First-principles data

Within DFT-PBEsol, a (001)-oriented surface of monoclinic CaGePt [No. 14] (d_slab = 7.0 Å) is found to have a WF of 3.91 eV. A (11-20)-oriented surface of rhombohedral CaCuPdZn [No. 160] (d_slab = 8.5 Å) was studied in r2SCAN+D3(BJ), where its WF equals 3.84 eV. Experiment gives Ga (Cmce) a work function of 4.25 eV. A (110)-oriented surface of Ga-III [No. 139] (d_slab = 6.0 Å) was studied in MVS (remark: doubtful: the run may have ended in a false, metastable or unconverged electronic or spin state), where its WF equals 4.74 eV. Within DFT-r2SCAN, a (110)-oriented surface of tetragonal CoPtZr₄ [No. 124] (d_slab = 9.1 Å) is found to have a WF of 3.28 eV.